{"formula": "wurtzite BN", "case": "-1.5% biaxial strain in the (0001) plane", "xc": "non-SCC DFTB (tight binding)", "E_strained − E_unstrained [meV per atom]": 7.078, "mean in-plane stress (negative in compression) [GPa]": -12.42}
{"formula": "cubic CuNi2O4", "sg": "#227", "case": "+1.6% biaxial strain in the (001) plane, other dimensions held", "xc": "MACE-MPA-0 (machine-learned potential)", "E_strained − E_unstrained [meV per atom]": 4.429, "mean in-plane stress (negative in compression) [GPa]": 4.250}
{"formula": "rhombohedral Cs2FCl", "sg": "#166", "case": "+1.2% biaxial strain in the (0001) plane", "xc": "SevenNet-0 (machine-learned potential)", "E_strained − E_unstrained [meV per atom]": 0.896, "mean in-plane stress (negative in compression) [GPa]": 0.328}
{"formula": "orthorhombic Nb3MoS8", "sg": "#25", "case": "+1% uniaxial strain along [001]", "xc": "vdW-DF-C09", "E_strained − E_unstrained [meV per atom]": 0.937, "σ (uniaxial, tension positive) [GPa]": 1.723}
{"formula": "cubic MnAl", "sg": "#221", "case": "+3% shear strain between [110] and [001]", "xc": "PET-OMat-S (machine-learned potential)", "E_strained − E_unstrained [meV per atom]": 4.145, "shear component of the stress tensor [GPa]": 3.529}
{"formula": "rhombohedral GeSb2Te4", "sg": "#166", "case": "+1.2% biaxial strain in the (0001) plane", "xc": "PBEsol", "E_strained − E_unstrained [meV per atom]": 1.777, "mean in-plane stress (negative in compression) [GPa]": 0.707}
{"formula": "rhombohedral Ba2BiTaO6", "case": "+2% biaxial strain in the (0001) plane, other dimensions held", "xc": "PBE", "E_strained − E_unstrained [meV per atom]": 10.73, "mean in-plane stress (negative in compression) [GPa]": 5.317}
{"formula": "monoclinic Hf3TiN4", "sg": "#11", "case": "+2.4% biaxial strain in the (100) plane, other dimensions held", "xc": "PET-OMat-S (machine-learned potential)", "E_strained − E_unstrained [meV per atom]": 22.64, "mean in-plane stress (negative in compression) [GPa]": 12.67}